Task: estimate the r²SCAN+rVV10 result for the band of the antisymmetric deformation of SiH3 bonded to Ge (4 modes per cell) at the reacting site after the step Si2H6(g) → SiH3* + SiH3* (at the two atoms of one dimer (bare Ge and bare Ge)) on otherwise H-covered Si(001)-2×1 (2.4 nm² cell) (remark: the product may have lower forms).
Answer: mean harmonic wavenumber weighted by IR intensity 938 cm^-1 and harmonic vibrational frequency upon H-to-D isotopic substitution 672 cm^-1

Q: What does transition-state theory on HSE06-D3(BJ)//r²SCAN+rVV10 with a ωB97M-V cluster correction give for the etch step (*N)2(*NH)SiCl + HCl(g) → (*N)2SiCl2···*NH2 (HCl adding across the Si-N back bond (to *NH)) on β-Si₃N₄(0001) (Cl: 6.0 nm⁻², NH: 6.0 nm⁻²) (cell area 1.50 nm²) (remark: r2SCAN+rVV10 missed its lab check on barriers)?
A: The log10 of the reaction rate per free site in s⁻¹ from the gas phase at 1 Torr and 25 °C is -31.9, the log10 of the reaction rate per free site in s⁻¹ from the gas phase at 1 Torr and 250 °C is -17.4, the log10 of the reaction rate per free site in s⁻¹ from the gas phase at 1 Torr and 600 °C is -9.6 and the log10 of the rate constant in s⁻¹ for reaction from the adsorbed state at 25 °C is -25.4.

Q: What does PBEsol on r²SCAN geometries give for W-site Sb at the energy barrier top for 1/2[111̄] shear on (112) in W (wolfram) (space group Im3̄m) (remark: not checked against measurements)?
A: The E_seg at the site nearest the fault plane, negative for binding is -1.328 eV.

Q: What does DFT-r2SCAN give for H at the Cu(111)/TaN(0001) coincidence interface with N-terminated WC-type TaN (Γ = 1/0.66 atoms/nm², 4:3 interface supercell, twisted by 30°, TaN lattice strained -0.6% and -0.6%) (remark: not checked against measurements; an idealized interface, with no sites tried inside the TaN; the fracture surfaces are metastable)?
A: The free surface segregation energy, bulk Cu interstitial site → Cu fracture surface (negative when surface-bound) is -0.77 eV.

Task: estimate the DFT-HSE06 result for hexagonal hafnium diboride (at the r2SCAN equilibrium geometry).
Answer: Fermi velocity averaged over the Fermi surface 11.4 ×10⁵ m/s

Task: estimate the rev-vdW-DF2//r²SCAN+rVV10 result for the reaction Hf* + 4 F* + HCOOH(g) → Hf vacancy + HfF3(HCOO)(g) + HF(g) at a top Hf atom (originally bonded to 6 F) on non-crystalline HfF₄ (1.39 nm² supercell) (remark: r2SCAN+rVV10 missed its lab check on which materials etch; one site of one small amorphous model).
Answer: overall ΔE per removed atom 2.48 eV

Q: What does scalar-relativistic PBE0 give for an isolated pair of neutral Cr and Y atoms (lowest electronic state found, relative to the separate atoms) (remark: not checked against measurements)?
A: The V(r = 0.25 Å) is 9687.7 eV, the V(r = 0.3 Å) is 6426.4 eV, the V(r = 0.35 Å) is 4314.7 eV, the V(r = 0.4 Å) is 2970.1 eV, the V(r = 0.45 Å) is 2127.3 eV and the V(r = 0.5 Å) is 1564.2 eV.

Task: estimate the DFT-r2SCAN result for the 12 O atoms (those within 4 Å of the defect) at an O vacancy (charge +2; the missing O was bonded to 3 In and 1 Ga; nearest metals In at 2.0 Å, Ga at 2.2 Å, In at 2.4 Å, In at 2.8 Å and Zn at 3.5 Å) in low-density a-InGaZnO₄ (ρ = 4.75 g/cm³) (remark: not checked against measurements; a learned potential made the glass; without the cell's charged background, about 0.2 eV higher per unit of positive charge).
Answer: average defect-induced change in the initial-state O 1s binding energy of the same atoms -0.02 eV

Q: What does r²SCAN+rVV10 give for Rh grown pseudomorphically on monolayer MoS₂?
A: The in-plane biaxial strain relative to the film's own bulk fcc (111) (positive = tensile) is 18.4 %.

Task: estimate the scalar-relativistic r²SCAN result for an isolated neutral O–Nb atom pair (lowest electronic state found, positive when Nb carries the partial positive charge).
Answer: μ(R = 0.15 Å) -1.16 D, μ(R = 0.2 Å) 2.36 D, μ(R = 0.25 Å) 0.46 D, μ(R = 0.3 Å) 0.70 D, μ(R = 0.35 Å) 1.02 D and μ(R = 0.4 Å) 1.28 D

Task: estimate the ωB97M-V//ωB97X-D3(BJ) result for the electron-induced heterolytic cleavage TeO₂Br₂ → TeO₂Br⁺ + Br⁻ with isomerization of the cation in the gas phase (remark: not checked against measurements).
Answer: minimum energy thermochemically required for the reaction at 0 K 7.73 eV

Q: What does HSE06+D3(BJ)//r²SCAN+rVV10 give for a supported Pt_6 cluster on bare m-HfO₂(1̄11) (lowest-lying isomer found, unreacted with the support) (remark: the same calculation in r2SCAN+rVV10 missed its lab check; rests on an intact structure that is metastable against reacting with the surface)?
A: The island binding energy per atom with respect to well-separated adatoms (> 0 if bound) is 1.28 eV, the per-atom atomization energy of the supported cluster, to free atoms and the bare surface is 4.06 eV and the energy to split into supported clusters of 4 and 2 atoms is 1.40 eV.

Q: What does DFT-HSE06 give for an O atom (bonded to 3 Al at 1.73 to 1.87 Å; 6.2 Å into the amorphous Al2O3 from the interface) in a stack of Al₂O₃/Ga-terminated GaAs(001) (remark: one small model of the interface)?
A: The ground-state O partial charge from intrinsic atomic orbitals is -0.89 e.

Task: estimate the r²SCAN-D4//ωB97X-D3(BJ) result for the gas-phase dissociative electron attachment e⁻ + Ni(CO)3(CNMe) → Ni(CO)2(CNMe)⁻ + CO (CNMe: methyl isocyanide) (remark: not checked against measurements).
Answer: minimum energy thermochemically required for the reaction at 0 K 0.41 eV

Task: estimate the HSE06 + Boltzmann transport with a constant mean free path result for B2 PdAl (space group Pm3̄m) (at the r2SCAN equilibrium geometry) (remark: the same calculation in r2SCAN missed its lab check).
Answer: ordinary R_H at 295 K (low-field limit, negative if electron-like) 0.655 ×10⁻¹⁰ m³/C

Task: estimate the PBE0-D3(BJ)//ωB97X-D3(BJ) result for the gas-phase ligand substitution of Zn(CH₃)₂ with SiH₃N(CH₃)₂, giving Zn(N(CH₃)₂)(CH₃) and releasing SiH₃CH₃ (remark: not checked against measurements).
Answer: H(TS) − H(separated reactants) at 298 K on the singlet (S = 0) surface 72.8 kJ mol⁻¹

Q: What does DD-RSH-CAM give for Cl on O's site in anatase TiO2 (space group I41/amd) (remark: a further charge may be stable; this method missed its lab check)?
A: The maximum stable charge state, q_max is 1 e and the lowest stable charge state q is 0.00 e.

Q: What does PBEsol on rescaled r²SCAN geometries give for a freestanding 0.75 nm (100) film of RuAl (ruthenium monoaluminide) (space group Pm3̄m) (thickness 5 atomic layers, two Al-terminated surfaces, plus an ordered top-side F adlayer, areal density 5.6 at./nm², T = 300 K, I ∥ [011]) (remark: not checked against measurements)?
A: The ballistic conductance per unit width G/W is 6.01 G₀/nm, the ballistic conductance per unit cross-sectional area is 0.626 ×10¹⁵ S/m², the per-area ballistic conductance ratio (G/A)/(G/A)_bulk is 0.457, the CRTA conductivity divided by the bulk value at identical τ is 0.451 and the ballistic conductance normalised by that of the bare film for the same transport direction is 1.29.

Q: What does rev-vdW-DF2 give for the decomposition of surface-bound SiSiSi to surface-bound Si₂ and silicon adatom on Ru(101̄5) (remark: this method missed its lab check; an adsorbate's atoms are at most weakly bonded to each other; the barrier may be too low, as DFT didn't follow the whole path)?
A: The transition-state energy relative to the adsorbed reactant is 0.99 eV.

Task: estimate the HSE06 at r²SCAN's lattice result for a hydrogen interstitial defect adjacent to antisite silicon on the carbon sublattice (Hᵢ–Si_C) in 4H-carborundum (4H polytype, charge -1, Cs symmetry, local vibrational mode: the 2nd highest of 3).
Answer: harmonic wavenumber ν̃ 1470 cm^-1

Task: estimate the rev-vdW-DF2//r²SCAN+rVV10 result for AlMe3 adsorbed on bare Cu₂O(111) (adsorbed as the whole molecule, 0.81 per square nanometre) (remark: not checked against measurements; counts from the monomer, though the vapour can be largely dimers; at best metastable, as a reacted form is lower in r2SCAN+rVV10).
Answer: E_ads (negative for stable adsorption) -2.08 eV

Task: estimate the LDA on r²SCAN+rVV10 geometries result for the Er_Li defect at the (112̄0) 180° domain wall in R3c LiNbO₃ (on the Y wall with the defect in charge state +2 at (0.25, 0.25, 0.25) of the paraelectric parent's rhombohedral cell, one defect every 82 Å² of wall) (remark: not checked against measurements; uncorrected for its images' field, which can attract the wall).
Answer: defect–wall interaction energy, with attraction counted as positive 0.018 eV and magnitude of the energy change of the defect from one domain to the other 0.002 eV

Q: What does r²SCAN ΔSCF on r²SCAN+rVV10 geometries give for a Cl atom (bonded to Hf) of intact adsorbed HfCp2Cl2 on Cu(111) (clean surface) (θ = 1.14 nm⁻²) (remark: not checked against measurements)?
A: The initial-state part of the Cl 2p3/2 shift (relative to Cl bonded to Hf in gaseous HfCp2Cl2, after adding the adsorbate-free surface's work function) is 1.01 eV.

Q: What does r²SCAN on r²SCAN+rVV10 geometries give for an N atom (bonded to 2 C and Si) of intact adsorbed SiH3(NiPr2) on Mo(110)-(2×1) with 0.5 ML of O in threefold hollow sites (θ = 0.89 nm⁻²) (remark: at best metastable, as a reacted form is lower; the hole is probably overscreened in this small cell)?
A: The Bader charge on core-ionised N, counting the hole's positive charge is -1.34 e and the adsorbate Bader electron gain in the core-hole state (overstates charge transfer) is 0.36.

Q: What does RPBE ΔSCF on r²SCAN+rVV10 geometries give for a C atom (bonded to H and 2 C, and to Ir of the surface; one of 3 alike) of intact adsorbed pyridine on Ir(111) (clean surface) (θ = 0.98 nm⁻²) (remark: its lab check passed, but had no case like this)?
A: The BE(C 1s) relative to the Fermi edge with single-line experimental calibration is 284.26 eV.

Task: estimate the rev-vdW-DF2 with HSE06 band edges result for a tantalum interstitial defect (Taᵢ) in B20 ruthenium monosilicide (Δμ_i = 0 for all elements, relative to the elemental phases) (remark: an unsure finite-size correction; a lower state may be missing; the guest may have taken a host atom's site; not checked against measurements).
Answer: E_form (E_F at midgap) 5.70 eV and preferred defect charge q with the electron chemical potential at mid-gap 1 e

Task: estimate the RPBE//rev-vdW-DF2 result for the reaction SiF3N(CH3)2* → N(CH3)2* + SiF3* on Si-terminated tetragonal MoSi2(112).
Answer: transition-state energy relative to the gas-phase reactant 0.98 eV

Task: estimate the rev-vdW-DF2//r²SCAN+rVV10 result for SiH2(NEt2)2 adsorbed on dried amorphous SiO2, with strained, exposed Si and 1.4 free OH per nm² (coverage 0.69 per nm², reacted: split into SiC4H12N (on O) and C4H10N (on Si), 1 Si-N bond opened) (remark: the same calculation in r2SCAN+rVV10 missed its lab check; one small patch, and a learned potential made the glass; the surface is metastable, as it has a lower form; other products may be lower).
Answer: reactive adsorption energy E_ads vs. gas-phase adsorbate (more negative = stronger binding) -3.46 eV

Task: estimate the LDA on r²SCAN+rVV10 geometries result for a free-standing ZrO₂ slab (parent phase: polar orthorhombic Pca21, orientation: (001), cation layers: 6) (polar axis [001], (1×2) surface cell of 53 Å² with 2 × (OH⁻ adsorbed on the P+ surface, H⁺ on the P− surface)) (remark: not checked against measurements).
Answer: surface energy per unit area (mean of both faces, relative to the crystal and free H2O at 0 K) 1.21 J/m^2, energy measured from the monoclinic (P21/c) bulk and a reservoir of free H₂O at 0 K 375.5 meV per cation and polymorph energy of the bulk from which the slab was cut, measured from the monoclinic (P21/c) bulk 40.1 meV per cation

Task: estimate the r²SCAN-D4//PBE0-D3(BJ) result for the gas-phase reaction AuMe3(PF3) → AuMe3 + PF3 (remark: this method missed its lab check).
Answer: bond dissociation enthalpy (BDE) at 298 K 121.1 kJ mol⁻¹

Q: What does DFT-r2SCAN give for a gallium monovacancy adjacent to a boron-on-gallium substitution (V_Ga–B_Ga) in GaN (gallium mononitride) (charge -3, C1 symmetry, atom: the defect's B, with 4 N as neighbours) (remark: the defect has a further local mode, which wasn't calculated; further local modes may be missing)?
A: The on-site force constant along the stiffest axis (all other atoms fixed) is 23.9 eV/Å², the middle eigenvalue of the on-site force-constant matrix with all other atoms held fixed is 13.2 eV/Å² and the smallest eigenvalue of the on-site force-constant matrix with all other atoms held fixed is 11.4 eV/Å².

Task: estimate the DFT (LDA) result for polar orthorhombic (Pca21) ZrO2 with Sc on 6.25% of the cation sites and compensating vacancies on 1.56% of the O sites ((001) film at -2% biaxial strain, one quasi-random Zr30Sc2O63 cell, single domain, axis 1 the long one and 3 along the polarization as counted from fluorite) (remark: not checked against measurements).
Answer: elastic stiffness coefficient c11 (Voigt notation) 433 GPa, elastic stiffness coefficient c22 (Voigt notation) 394 GPa, elastic stiffness coefficient c33 (Voigt notation) 417 GPa, elastic stiffness coefficient c23 (Voigt notation) 155 GPa, elastic stiffness coefficient c13 (Voigt notation) 150 GPa and elastic stiffness coefficient c12 (Voigt notation) 211 GPa